Relaxed structures from a DFT study of K on Al's site in Al4Sb3As (P-43m)

They can include metastable forms and reference structures, such as a clean host or a free molecule. Learned potentials proposed many of the starting structures, and made any amorphous part.

A periodic cell (Al23As6KSb18, charge -2), relaxed in r2SCAN+rVV10 with forces of up to 0.10 eV/Å left:
48
Lattice="-6.0351 -6.0351 6.0351 -6.0351 6.0351 6.0351 -6.0351 0 -12.0703" pbc="T T T"
Sb -8.983 0.056 -9.071
Al -7.422 1.614 -7.528
Al -10.48 -1.399 -7.416
As -6.019 0.091 -6.09
As -12.032 0.02 -6.005
Sb -9.035 3.072 -5.986
Sb -8.993 -2.907 -5.887
K -11.07 -5.13 -5.073
Al -4.61 1.515 -4.668
Al -7.409 -1.336 -4.597
Al -10.594 1.481 -4.566
Al -13.434 -1.404 -4.453
Sb -3.098 0.047 -3.122
Sb -6.028 -2.978 -2.993
Sb -11.9 -2.917 -2.971
Sb -9.012 0.055 -2.985
Sb -12.027 3.062 -3.002
Sb -15.056 0.049 -2.912
Al -4.533 -1.463 -1.46
Al -10.618 -1.337 -1.371
Al -7.45 1.493 -1.433
Al -10.536 4.662 -1.449
Al -13.51 1.599 -1.343
Sb -9 -2.939 0.029
As -6.009 -0.028 -0.043
Sb -9.069 3.006 0.025
As -12.075 0.071 0.079
Al -4.533 1.375 1.359
Al -7.424 -1.426 1.5
Al -10.616 1.467 1.512
Al -7.497 4.552 1.481
Al -13.529 -1.361 1.568
Sb -5.996 2.886 2.912
Sb -12.021 -2.986 3.036
Sb -5.966 -2.972 3.093
Sb -9.023 0.011 3.058
Sb -15.004 0.123 3.134
Al -7.563 -4.579 4.494
Al -4.599 4.472 4.491
Al -10.572 -1.447 4.643
Al -7.448 1.458 4.627
Al -13.448 1.465 4.678
As -6.773 5.305 5.292
Sb -8.973 -2.984 6.099
As -12.062 -0.044 6.107
Sb -9.157 2.89 6.081
Al -7.572 4.473 7.468
Al -10.669 1.368 7.578

A periodic cell (Al23As6KSb18), relaxed in r2SCAN+rVV10:
48
Lattice="-6.0351 -6.0351 6.0351 -6.0351 6.0351 6.0351 -6.0351 0 -12.0703" pbc="T T T"
Sb -9.056 0.073 -9.034
Al -10.624 -1.378 -7.465
Al -7.473 1.533 -7.447
Sb -8.507 -2.587 -6.39
As -5.955 0.126 -6.051
As -12.079 -0.023 -5.953
Sb -9.056 3.051 -5.951
K -10.828 -4.439 -5.614
Al -10.593 1.422 -4.568
Al -7.282 -1.294 -4.503
Al -13.458 -1.515 -4.436
Sb -3.14 -0.027 -3.106
Sb -9.051 -0.023 -2.987
Sb -12.016 3.033 -2.991
Sb -11.957 -3.055 -2.923
Sb -15.114 -0.042 -2.938
Al -10.547 4.715 -1.492
Al -10.608 -1.462 -1.365
Al -4.582 -1.477 -1.419
Al -13.411 1.342 -1.428
Al -7.481 1.444 -1.437
Sb -8.954 -2.979 0.046
As -6.034 -0.025 -0.006
Sb -9.063 3.037 -0.03
As -12.021 -0.017 0.098
Al -10.622 -4.469 1.422
Al -4.601 1.423 1.386
Al -1.557 -1.546 1.531
Al -7.434 -1.43 1.525
Al -10.588 1.484 1.473
Al -7.506 4.554 1.468
Al -13.564 -1.36 1.574
Sb -15.156 0.234 2.944
Sb -6.07 2.907 2.979
Sb -6.032 -3.057 3.116
Sb -12.078 -2.989 3.058
Sb -9.048 0.006 3.059
Sb -12.057 2.994 3.064
Al -7.656 -4.662 4.517
Al -10.611 -1.45 4.637
Al -13.524 1.402 4.617
Al -4.631 4.44 4.561
Al -7.492 1.423 4.66
As -6.574 5.488 5.609
Sb -9.017 -3.011 6.086
As -12.094 -0.035 6.081
Sb -9.147 2.922 6.1
Al -10.679 1.373 7.555

A periodic cell (Al23As6KSb18, atomic moments summing to 0.9 μB), relaxed in r2SCAN+rVV10 with forces of up to 0.11 eV/Å left:
48
Lattice="-6.0351 -6.0351 6.0351 -6.0351 6.0351 6.0351 -6.0351 0 -12.0703" pbc="T T T"
Al -7.514 1.307 -7.388
Sb -8.558 -2.657 -6.444
As -12.052 -0.059 -6.014
As -5.892 0.027 -6.031
Sb -9.05 2.986 -5.988
K -11.01 -3.765 -4.93
Al -10.609 1.394 -4.579
Al -7.307 -1.379 -4.549
Sb -3.053 -0.053 -3.064
Sb -9.048 -0.07 -3.03
Sb -12.023 2.982 -3.025
Sb -6.05 3.002 -2.999
Sb -12.501 -2.623 -2.495
Al -13.402 1.304 -1.471
Al -10.517 4.628 -1.536
Al -4.568 -1.489 -1.436
Al -7.47 1.389 -1.447
Al -10.548 -1.385 -1.276
Sb -8.962 -3.05 0.013
As -6.011 -0.045 -0.001
Sb -9.039 2.995 -0.042
As -12.028 0.023 0.145
Al -4.585 1.442 1.392
Al -7.483 4.528 1.441
Al -10.579 -4.527 1.459
Al -7.45 -1.466 1.479
Al -13.579 -1.406 1.549
Al -10.584 1.511 1.504
Sb -2.981 0.001 2.927
Sb -15.187 0.181 2.902
Sb -9.052 -0.03 3.02
Sb -6.043 2.925 2.986
Sb -6.059 -3.076 3.072
Sb -12.074 2.983 3.081
Al -4.58 -1.409 4.496
Al -7.482 -4.781 4.579
Al -10.602 -1.488 4.599
Al -13.529 1.317 4.571
Al -7.479 1.387 4.594
Al -4.647 4.471 4.588
Sb -8.992 -3.08 6.004
Sb -9.086 2.919 6.039
As -6.112 5.821 5.966
As -12.061 -0.065 6.055
Al -7.491 4.469 7.429
Al -7.587 -1.395 7.498
Al -10.682 1.43 7.487
Sb -9.148 0.01 9.107

A periodic cell (Al23As6KSb18, charge +2), relaxed in r2SCAN+rVV10:
48
Lattice="-6.0351 -6.0351 6.0351 -6.0351 6.0351 6.0351 -6.0351 0 -12.0703" pbc="T T T"
Sb -8.924 -0.151 -8.846
Al -7.37 1.619 -7.536
Sb -8.807 -2.312 -6.726
Sb -9.042 3.071 -6.083
As -12.095 -6.004 -6.004
As -6.05 0.213 -5.927
Al -10.529 1.436 -4.657
Al -7.54 -1.252 -4.617
Al -13.526 -1.531 -4.438
Sb -11.858 -3.121 -3.183
Sb -12.045 3.001 -3.185
Sb -6.203 -3.057 -3.131
Sb -3.015 -0.109 -3.012
Sb -9.135 0.005 -2.954
Sb -15.159 -0.049 -2.941
Al -13.503 1.49 -1.627
Al -10.799 -1.463 -1.47
Al -4.706 -1.491 -1.509
Al -7.425 1.414 -1.514
Al -11.05 4.675 -1.43
Sb -8.92 3.176 -0.16
Sb -9.07 -2.966 -0.082
As -6.066 -0.041 -0.008
As -12.186 0.076 0.019
K -15.516 1.236 1.226
Al -10.423 -4.586 1.449
Al -7.551 -1.439 1.412
Al -10.683 1.506 1.374
Al -13.424 -1.613 1.501
Al -4.649 1.356 1.468
Al -7.372 4.588 1.49
Sb -11.893 -3.094 3.036
Sb -6.207 -3.061 2.999
Sb -9.098 0.053 2.962
Sb -6.031 2.922 3.061
Sb -14.779 -0.671 3.696
Al -7.532 -4.7 4.642
Al -5.087 -1.387 4.644
Al -7.606 1.492 4.614
Al -4.735 4.597 4.646
Al -10.587 -1.445 4.659
Al -13.446 1.393 4.747
Sb -9.177 3.047 6.032
Sb -9.043 -3.089 6.118
As -11.946 0.025 6.16
As -6.228 0.105 6.16
Al -7.495 4.601 7.345
Al -10.579 1.492 7.596

A periodic cell (Al23As6KSb18, charge +4), relaxed in r2SCAN+rVV10:
48
Lattice="-6.0351 -6.0351 6.0351 -6.0351 6.0351 6.0351 -6.0351 0 -12.0703" pbc="T T T"
Sb -9.008 -0.332 -8.915
Al -7.401 1.044 -7.387
Sb -8.76 -2.467 -6.759
Sb -8.867 3.193 -6.257
As -11.975 -5.919 -5.924
As -5.839 -0.023 -5.89
Al -10.483 1.379 -4.777
Al -7.443 -1.407 -4.663
K -10.1 -3.937 -4.076
Sb -11.963 2.982 -3.293
Sb -6.142 -3.064 -3.059
Sb -9.119 -0.093 -3.101
Sb -2.995 -0.094 -3.021
Sb -5.948 2.952 -3.039
Sb -12.748 -2.754 -2.426
Al -13.43 1.446 -1.694
Al -7.47 1.354 -1.556
Al -4.675 -1.448 -1.507
Al -10.813 4.476 -1.46
Al -10.746 -1.34 -1.351
Sb -9.061 -3.003 -0.138
Sb -8.91 3.053 -0.117
As -6.066 -0.026 -0.024
As -12.07 0.232 0.029
Al -13.331 -1.445 1.382
Al -7.565 -1.425 1.361
Al -10.411 -4.546 1.464
Al -4.694 1.411 1.452
Al -10.584 1.573 1.463
Al -7.388 4.558 1.473
Sb -6.269 -3.079 2.94
Sb -9.108 -0.023 2.969
Sb -6.045 2.93 3.107
Sb -14.74 -0.554 3.444
Al -7.459 -4.745 4.639
Al -10.616 -1.495 4.644
Al -5.071 -1.525 4.616
Al -7.595 1.406 4.602
Al -4.738 4.692 4.606
Al -13.407 1.354 4.703
Sb -9.122 3.053 5.965
Sb -9.044 -3.152 6.059
As -11.951 -0.022 6.143
As -6.178 0.006 6.13
Al -7.417 4.59 7.277
Al -7.726 -1.419 7.541
Al -10.64 1.582 7.488
Sb -9.218 0.1 9.068

A periodic cell (Al23As6KSb18, charge +4, atomic moments summing to 0.9 μB), relaxed in r2SCAN+rVV10 with forces of up to 0.11 eV/Å left:
48
Lattice="-6.0351 -6.0351 6.0351 -6.0351 6.0351 6.0351 -6.0351 0 -12.0703" pbc="T T T"
Sb -8.947 -0.191 -8.85
Al -7.418 1.471 -7.439
Sb -8.813 -2.347 -6.733
Sb -9.005 3.075 -6.055
As -6.019 0.146 -5.89
K -9.583 -4.792 -4.791
Al -10.513 1.417 -4.669
Al -7.537 -1.302 -4.615
Sb -12.009 2.993 -3.195
Sb -12.069 -3.091 -3.096
Sb -6.189 -3.077 -3.128
Sb -3.01 -0.141 -3.018
Sb -9.128 -0.018 -2.975
Sb -15.133 -0.028 -2.94
Al -13.473 1.494 -1.625
Al -4.701 -1.499 -1.508
Al -10.787 -1.427 -1.458
Al -7.424 1.399 -1.524
Al -11.013 4.629 -1.407
Sb -8.892 3.161 -0.162
Sb -9.091 -3.002 -0.11
As -0.117 -0.034 -0.065
As -6.058 -0.042 -0.03
As -12.173 0.087 0.018
Al -7.555 -1.422 1.361
Al -10.664 1.516 1.363
Al -10.425 -4.592 1.463
Al -13.382 -1.583 1.509
Al -4.659 1.341 1.468
Al -7.351 4.589 1.483
Sb -6.213 -3.059 2.939
Sb -9.08 0.052 2.937
Sb -11.879 -3.101 3.054
Sb -6.022 2.92 3.056
Sb -14.753 -0.671 3.695
Al -7.554 -4.649 4.579
Al -10.595 -1.4 4.641
Al -5.094 -1.432 4.621
Al -7.595 1.494 4.595
Al -4.676 4.579 4.628
Al -13.417 1.386 4.746
Sb -9.161 3.036 6.014
Sb -9.051 -3.103 6.103
As -6.183 0.12 6.108
As -11.93 0.027 6.166
Al -7.504 4.567 7.384
Al -7.525 -1.429 7.516
Al -10.56 1.497 7.585

A periodic cell (Al23As6KSb18, charge -1, atomic moments summing to 0.5 μB), relaxed in r2SCAN+rVV10:
48
Lattice="-6.0351 -6.0351 6.0351 -6.0351 6.0351 6.0351 -6.0351 0 -12.0703" pbc="T T T"
Sb -9.045 0.07 -9.045
Al -7.411 1.567 -7.525
Sb -8.568 -2.535 -6.342
As -5.957 0.126 -6.063
As -12.099 0.013 -5.956
Sb -9.014 3.036 -6.005
K -10.682 -4.618 -5.613
Al -10.572 1.452 -4.593
Al -7.296 -1.261 -4.483
Al -13.475 -1.467 -4.42
Sb -3.126 -0.005 -3.085
Sb -11.894 -3.032 -3.047
Sb -9.055 0.01 -2.97
Sb -11.995 3.023 -3.006
Sb -15.132 -0.012 -2.908
Al -10.543 4.68 -1.473
Al -4.57 -1.49 -1.419
Al -10.649 -1.446 -1.395
Al -13.417 1.418 -1.434
Al -7.48 1.458 -1.418
Sb -8.983 -2.962 0.032
As -6.034 -0.037 -0.011
Sb -9.076 3.02 0.008
As -12.062 -0.011 0.09
Al -10.61 -4.491 1.416
Al -4.588 1.409 1.376
Al -7.445 -1.433 1.524
Al -10.614 1.459 1.48
Al -7.516 4.547 1.493
Al -13.567 -1.394 1.583
Sb -15.134 0.169 2.983
Sb -6.052 2.893 2.961
Sb -12.06 -3.006 3.059
Sb -6.042 -3.045 3.123
Sb -9.056 0.005 3.066
Sb -12.068 2.996 3.062
Al -7.63 -4.656 4.56
Al -10.618 -1.451 4.645
Al -4.614 -1.344 4.607
Al -13.536 1.399 4.624
Al -4.651 4.433 4.562
Al -7.505 1.453 4.656
As -6.607 5.457 5.59
Sb -9.02 -2.989 6.098
As -12.113 -0.047 6.093
Sb -9.163 2.91 6.133
Al -10.704 1.363 7.561
Al -7.584 4.477 7.562

A periodic cell (Al23As6KSb18, charge +1, atomic moments summing to 0.5 μB), relaxed in r2SCAN+rVV10:
48
Lattice="-6.0351 -6.0351 6.0351 -6.0351 6.0351 6.0351 -6.0351 0 -12.0703" pbc="T T T"
Sb -8.888 -0.136 -8.887
Al -7.308 1.592 -7.558
Sb -8.735 -2.247 -6.798
Sb -9.013 3.029 -6.124
As -5.94 0.164 -6.023
K -9.552 -4.674 -5.035
Al -7.448 -1.23 -4.666
Al -10.519 1.432 -4.665
Al -13.52 -1.526 -4.434
Sb -11.827 -3.095 -3.19
Sb -11.942 3.063 -3.185
Sb -6.173 -3.022 -3.114
Sb -3.047 -0.061 -2.994
Sb -9.086 -0.008 -3.001
Sb -5.989 2.979 -2.977
Sb -15.134 -0.022 -2.935
Al -13.418 1.527 -1.674
Al -4.713 -1.463 -1.489
Al -10.753 -1.44 -1.486
Al -7.529 1.456 -1.444
Al -10.727 4.534 -1.337
Sb -9.099 -2.955 -0.031
As -6.106 -0.03 0.008
As -0.039 -0.018 -0.002
As -12.149 0.084 -0.01
Sb -9.096 2.959 0.077
Al -13.458 -1.528 1.419
Al -10.508 -4.553 1.484
Al -7.571 -1.433 1.454
Al -4.684 1.33 1.508
Al -10.667 1.39 1.516
Al -7.495 4.545 1.483
Sb -6.198 -3.066 3.011
Sb -9.124 -0.057 3.105
Sb -6.073 2.935 3.058
Sb -14.76 -0.404 3.445
Al -7.624 1.489 4.631
Al -4.709 4.569 4.625
Al -7.538 -4.695 4.652
Al -10.647 -1.515 4.73
Al -5.06 -1.394 4.65
Al -13.466 1.477 4.712
Sb -9.206 3.034 6.053
Sb -9.061 -3.127 6.177
As -12.049 -0.002 6.157
As -6.22 0.103 6.155
Al -7.474 4.557 7.343
Al -10.626 1.444 7.583

A periodic cell (Al23As6KSb18, charge +3, atomic moments summing to 0.5 μB), relaxed in r2SCAN+rVV10:
48
Lattice="-6.0351 -6.0351 6.0351 -6.0351 6.0351 6.0351 -6.0351 0 -12.0703" pbc="T T T"
Sb -8.946 -0.15 -8.825
Al -7.377 1.583 -7.517
Sb -8.811 -2.326 -6.711
Sb -9.019 3.071 -6.064
As -6.038 0.197 -5.917
Al -10.514 1.43 -4.657
Al -7.531 -1.267 -4.616
Al -13.521 -1.518 -4.455
Sb -11.897 -3.15 -3.191
Sb -12.008 3.008 -3.181
Sb -6.195 -3.063 -3.131
Sb -3.013 -0.116 -3.005
Sb -9.114 0.009 -2.959
Sb -15.121 -0.024 -2.942
Al -13.467 1.504 -1.621
Al -10.752 -1.473 -1.489
Al -4.707 -1.495 -1.504
Al -7.415 1.419 -1.506
Al -11.018 4.672 -1.417
Sb -9.063 -2.979 -0.078
As -0.149 -0.037 -0.069
Sb -8.905 3.178 -0.15
As -6.056 -0.034 -0.008
As -12.156 0.062 -0.001
K -15.562 1.162 1.164
Al -7.547 -1.419 1.396
Al -10.671 1.507 1.365
Al -10.428 -4.578 1.459
Al -13.394 -1.601 1.501
Al -4.648 1.359 1.476
Al -7.36 4.603 1.493
Sb -6.188 -3.047 2.968
Sb -9.086 0.063 2.956
Sb -11.883 -3.088 3.052
Sb -6.033 2.931 3.07
Sb -14.754 -0.659 3.695
Al -7.578 -4.604 4.601
Al -5.09 -1.397 4.647
Al -7.59 1.488 4.623
Al -4.668 4.595 4.628
Al -10.589 -1.415 4.653
Al -13.427 1.398 4.754
Sb -9.164 3.045 6.023
Sb -9.069 -3.059 6.128
As -11.934 0.035 6.167
As -6.21 0.106 6.162
Al -7.524 4.573 7.414
Al -10.561 1.492 7.59

A periodic cell (Al23As6KSb18, charge +2), relaxed in r2SCAN+rVV10:
48
Lattice="-6.0351 -6.0351 6.0351 -6.0351 6.0351 6.0351 -6.0351 0 -12.0703" pbc="T T T"
Al -10.5 -1.518 -7.528
Al -7.778 1.553 -7.41
As -6.175 0.131 -6.036
Sb -9.237 3.082 -5.863
Sb -9.254 -3.09 -5.826
Al -7.595 -1.456 -4.663
Al -4.505 1.381 -4.662
Al -10.7 1.416 -4.476
K -10.983 -4.695 -3.52
Sb -6.08 -2.987 -3.056
Sb -2.994 -0.076 -3.097
Sb -9.084 -0.019 -2.993
Sb -12.266 2.954 -3.015
Sb -14.916 -0.188 -2.82
Sb -12.808 -2.272 -2.683
Al -4.56 -1.495 -1.482
Al -7.385 1.38 -1.546
Al -10.999 4.544 -1.387
Al -10.712 -1.254 -1.332
Al -13.629 1.545 -1.241
Sb -8.878 3.159 -0.197
Sb -9.098 -3.033 -0.12
As -5.971 -0.027 -0.057
As -12.097 0.148 0.166
Al -7.394 -1.539 1.329
Al -4.528 1.439 1.359
Al -7.353 4.633 1.408
Al -13.448 -1.54 1.466
Al -10.582 1.559 1.477
Sb -11.936 -3.097 2.946
Sb -8.931 0.011 2.867
Sb -2.977 -0.008 2.927
Sb -5.956 3 2.902
Sb -5.932 -3.105 2.961
Sb -14.761 -0.655 3.645
Al -7.432 -4.684 4.489
Al -10.567 -1.405 4.45
Al -7.406 1.472 4.458
Al -4.735 4.555 4.63
Al -13.391 1.41 4.673
Sb -9.039 -3.046 5.842
As -5.908 0.084 5.868
As -6.042 -6.01 5.979
As -11.886 -0.01 6.046
Sb -8.986 2.953 5.963
Al -7.406 -1.406 7.037
Al -7.456 4.607 7.331
Al -10.435 1.371 7.453

A periodic cell (Al23As6KSb18, charge +1, atomic moments summing to 0.5 μB), relaxed in r2SCAN+rVV10:
48
Lattice="-6.0351 -6.0351 6.0351 -6.0351 6.0351 6.0351 -6.0351 0 -12.0703" pbc="T T T"
Al -10.493 -1.547 -7.487
Al -7.773 1.536 -7.404
As -6.101 0.093 -6.14
Sb -9.251 3.059 -5.882
Sb -9.244 -3.123 -5.779
Al -7.534 -1.451 -4.717
Al -4.6 1.411 -4.651
Al -10.726 1.412 -4.468
K -11.274 -4.751 -3.63
Sb -6.053 -2.949 -3.055
Sb -3.04 -0.038 -3.114
Sb -6.027 2.971 -3.076
Sb -9.047 -0.02 -3.046
Sb -12.199 3.03 -2.997
Sb -14.919 -0.143 -2.816
Sb -12.823 -2.242 -2.66
Al -4.58 -1.458 -1.479
Al -7.497 1.436 -1.482
Al -10.669 -1.241 -1.372
Al -10.697 4.542 -1.431
Al -13.583 1.593 -1.247
Sb -9.132 -3.021 -0.084
As -6.033 -0.023 -0.053
Sb -9.064 2.997 -0.012
As -12.051 0.154 0.119
Al -13.456 -1.477 1.359
Al -7.437 -1.53 1.367
Al -4.585 1.393 1.394
Al -7.473 4.585 1.375
Al -10.565 1.487 1.565
Sb -2.994 -0.034 2.941
Sb -6.016 2.996 2.887
Sb -5.942 -3.1 2.972
Sb -8.979 -0.076 2.981
Sb -14.736 -0.308 3.305
Al -7.478 -4.672 4.468
Al -10.631 -1.465 4.504
Al -7.445 1.461 4.474
Al -13.413 1.508 4.631
Al -4.73 4.525 4.586
Sb -9.09 -3.095 5.895
As -5.934 0.069 5.878
As -6.12 5.982 5.894
As -12.002 -0.029 6.024
Sb -9.051 2.935 5.969
Al -7.434 -1.429 7.042
Al -7.491 4.559 7.327
Al -10.515 1.328 7.437

A periodic cell (Al23As6KSb18, atomic moments summing to 0.9 μB), relaxed in r2SCAN+rVV10:
48
Lattice="-6.0351 -6.0351 6.0351 -6.0351 6.0351 6.0351 -6.0351 0 -12.0703" pbc="T T T"
Al -7.52 1.426 -7.433
Sb -8.658 -2.677 -6.288
As -5.946 0.081 -6.079
As -12.057 0.014 -6.034
Sb -9.054 3.049 -5.991
K -11.245 -4.092 -5.174
Al -10.616 1.457 -4.585
Al -7.309 -1.309 -4.537
Sb -3.127 -0.015 -3.139
Sb -6.033 -3.008 -2.972
Sb -9.033 0.021 -3.028
Sb -12.029 3.04 -3.018
Sb -12.314 -2.64 -2.621
Al -13.422 1.396 -1.46
Al -7.465 1.467 -1.454
Al -10.527 4.695 -1.545
Al -4.562 -1.462 -1.445
Al -10.516 -1.314 -1.286
Sb -9.058 3.046 -0.054
Sb -8.965 -2.995 0.022
As -6.021 -0.017 -0.039
As -12.044 0.062 0.114
Al -10.64 -4.477 1.403
Al -4.588 1.428 1.362
Al -7.497 4.565 1.43
Al -7.435 -1.42 1.479
Al -13.589 -1.339 1.543
Al -10.594 1.537 1.481
Sb -15.211 0.258 2.88
Sb -6.029 2.939 2.926
Sb -12.085 -2.963 3.023
Sb -9.042 0.018 3.014
Sb -2.99 0.028 2.951
Sb -6.039 -3.04 3.066
Al -7.59 -4.703 4.47
Al -4.578 -1.38 4.542
Al -4.613 4.476 4.523
Al -10.599 -1.435 4.593
Al -13.546 1.39 4.554
Al -7.478 1.462 4.582
As -6.405 5.606 5.662
Sb -9.001 -3.035 6.013
As -12.099 -0.031 6.03
Sb -9.126 2.925 6.056
Al -7.525 -1.368 7.484
Al -10.703 1.411 7.481
Al -7.541 4.474 7.459
Sb -9.101 0.03 9.094

A periodic cell (Al23As6KSb18, charge -1, atomic moments summing to 0.5 μB), relaxed in r2SCAN+rVV10:
48
Lattice="-6.0351 -6.0351 6.0351 -6.0351 6.0351 6.0351 -6.0351 0 -12.0703" pbc="T T T"
Sb -8.957 -0.005 -9.132
Al -10.452 -1.47 -7.469
Al -7.538 1.444 -7.388
As -11.982 0.012 -6.078
As -5.987 0.012 -6.075
Sb -9.113 -3.039 -5.873
Sb -9.08 3.036 -5.929
Al -7.456 -1.446 -4.657
Al -4.597 1.473 -4.636
Al -10.657 1.452 -4.519
K -11.619 -4.537 -4.388
Sb -3.038 0 -3.122
Sb -6.04 -2.963 -2.981
Sb -9.002 0.015 -3.038
Sb -15.07 0.084 -2.999
Sb -12.077 3.042 -2.978
Sb -12.514 -2.405 -2.447
Al -4.532 -1.445 -1.474
Al -7.445 1.46 -1.46
Al -10.509 4.626 -1.5
Al -10.5 -1.256 -1.271
Al -13.54 1.556 -1.334
Sb -8.996 -3.017 0.007
As -5.993 -0.019 -0.048
Sb -9.029 3.006 -0.009
As -12.04 0.128 0.125
Al -7.433 -1.437 1.444
Al -4.529 1.393 1.368
Al -7.448 4.559 1.423
Al -13.514 -1.366 1.532
Al -10.589 1.537 1.539
Sb -5.966 2.933 2.906
Sb -12.027 -2.999 3.016
Sb -5.976 -2.98 3.028
Sb -9.005 0.008 3.017
Sb -15.086 0.122 3
Al -7.461 -4.662 4.458
Al -4.52 4.476 4.467
Al -10.545 -1.46 4.593
Al -13.48 1.4 4.583
Al -7.413 1.449 4.561
As -6.273 5.641 5.612
Sb -8.942 -3.057 6.013
As -12.032 -0.037 6.034
Sb -9.085 2.928 5.999
Al -7.48 -1.322 7.425
Al -7.479 4.47 7.372
Al -10.661 1.436 7.476

A periodic cell (Al23As6KSb18, charge -2), relaxed in r2SCAN+rVV10 with forces of up to 0.11 eV/Å left:
48
Lattice="-6.0351 -6.0351 6.0351 -6.0351 6.0351 6.0351 -6.0351 0 -12.0703" pbc="T T T"
Sb -8.993 0.063 -9.057
Al -7.418 1.62 -7.531
Al -10.483 -1.39 -7.402
As -6.003 0.115 -6.084
As -12.035 0.024 -5.99
Sb -9.033 3.077 -5.986
Sb -8.94 -2.854 -5.889
K -10.939 -5.124 -5.193
Al -7.371 -1.3 -4.576
Al -10.588 1.487 -4.561
Al -13.431 -1.408 -4.438
Sb -3.097 0.056 -3.107
Sb -11.881 -2.961 -3.012
Sb -6.016 -2.979 -2.987
Sb -9.01 0.061 -2.975
Sb -12.019 3.065 -2.994
Sb -15.056 0.048 -2.896
Al -4.525 -1.466 -1.447
Al -10.621 -1.363 -1.393
Al -7.45 1.497 -1.419
Al -10.536 4.667 -1.438
Al -13.498 1.602 -1.335
Sb -8.99 -2.927 0.037
As -6.005 -0.026 -0.033
Sb -9.069 3.012 0.035
As -12.068 0.058 0.072
Al -10.634 -4.502 1.379
Al -4.535 1.381 1.368
Al -7.418 -1.417 1.516
Al -10.613 1.46 1.512
Al -7.503 4.562 1.491
Al -13.531 -1.354 1.572
Sb -6.013 2.883 2.917
Sb -12.028 -2.981 3.044
Sb -5.966 -2.971 3.111
Sb -9.027 0.012 3.073
Sb -15.01 0.128 3.141
Al -7.566 -4.574 4.517
Al -4.612 4.46 4.489
Al -7.456 1.46 4.646
Al -10.582 -1.443 4.653
Al -13.448 1.47 4.684
As -6.779 5.31 5.316
Sb -8.981 -2.971 6.11
As -12.065 -0.035 6.119
Sb -9.152 2.897 6.107
Al -7.567 4.486 7.492
Al -10.668 1.371 7.594

A periodic cell (Al23As6KSb18, charge -2), relaxed in r2SCAN+rVV10 with forces of up to 0.11 eV/Å left:
48
Lattice="-6.0351 -6.0351 6.0351 -6.0351 6.0351 6.0351 -6.0351 0 -12.0703" pbc="T T T"
Sb -8.972 0.059 -9.058
Al -7.438 1.622 -7.478
Al -10.467 -1.411 -7.392
As -6.045 0.078 -6.061
As -12.018 0.023 -5.991
Sb -9.043 3.073 -5.942
Sb -9.066 -2.971 -5.839
K -11.341 -4.994 -4.873
Al -7.465 -1.373 -4.591
Al -4.629 1.509 -4.645
Al -10.609 1.493 -4.528
Al -13.437 -1.377 -4.435
Sb -3.103 0.042 -3.108
Sb -6.065 -2.956 -2.955
Sb -9.016 0.059 -2.962
Sb -12.05 3.064 -2.969
Sb -15.072 0.078 -2.925
Sb -11.959 -2.785 -2.819
Al -4.556 -1.446 -1.439
Al -7.45 1.505 -1.415
Al -10.548 4.673 -1.435
Al -10.608 -1.255 -1.274
Al -13.54 1.605 -1.318
Sb -9.016 -2.941 0.047
As -6.01 -0.007 -0.013
Sb -9.079 3.013 0.046
As -12.085 0.13 0.145
Al -4.527 1.396 1.386
Al -7.435 -1.423 1.51
Al -7.492 4.555 1.49
Al -13.538 -1.345 1.591
Al -10.623 1.512 1.571
Sb -5.971 2.92 2.943
Sb -12.022 -2.972 3.055
Sb -5.977 -2.95 3.105
Sb -9.014 0.029 3.081
Sb -15.067 0.142 3.097
Al -7.56 -4.584 4.493
Al -4.569 4.51 4.532
Al -7.427 1.47 4.639
Al -10.564 -1.435 4.66
Al -13.499 1.454 4.664
As -6.727 5.33 5.324
Sb -8.952 -2.978 6.111
As -12.076 -0.031 6.105
Sb -9.163 2.895 6.075
Al -7.579 4.458 7.467
Al -10.693 1.394 7.576

A periodic cell (Al23As6KSb18, charge -2), relaxed in r2SCAN+rVV10 with forces of up to 0.12 eV/Å left:
48
Lattice="-6.0351 -6.0351 6.0351 -6.0351 6.0351 6.0351 -6.0351 0 -12.0703" pbc="T T T"
Sb -8.995 0.063 -9.076
Al -7.426 1.62 -7.542
Al -10.488 -1.391 -7.425
As -6.021 0.106 -6.092
As -12.04 0.021 -6.008
Sb -9.039 3.08 -5.995
Sb -8.968 -2.87 -5.906
K -10.945 -5.173 -5.176
Al -7.396 -1.317 -4.59
Al -10.597 1.485 -4.577
Al -13.433 -1.416 -4.457
Sb -3.104 0.055 -3.119
Sb -11.883 -2.968 -3.026
Sb -6.031 -2.985 -2.997
Sb -9.023 0.058 -2.989
Sb -12.027 3.067 -3.01
Sb -15.056 0.04 -2.914
Al -4.537 -1.466 -1.464
Al -10.634 -1.365 -1.404
Al -7.464 1.494 -1.432
Al -13.509 1.602 -1.352
Al -10.548 4.663 -1.444
Sb -9.006 -2.932 0.027
As -6.017 -0.029 -0.049
Sb -9.082 3.006 0.028
As -12.083 0.056 0.059
Al -4.542 1.376 1.35
Al -10.649 -4.511 1.368
Al -7.43 -1.421 1.501
Al -10.628 1.455 1.501
Al -7.512 4.558 1.479
Al -13.54 -1.353 1.568
Sb -6.017 2.878 2.9
Sb -12.037 -2.985 3.034
Sb -5.972 -2.972 3.092
Sb -9.036 0.011 3.059
Sb -15.01 0.125 3.151
Al -7.568 -4.573 4.499
Al -4.614 4.455 4.47
Al -10.588 -1.446 4.64
Al -7.461 1.457 4.629
Al -13.45 1.469 4.687
As -6.782 5.308 5.291
Sb -8.987 -2.979 6.093
As -12.066 -0.041 6.113
Sb -9.157 2.898 6.087
Al -7.568 4.49 7.469
Al -10.667 1.368 7.58
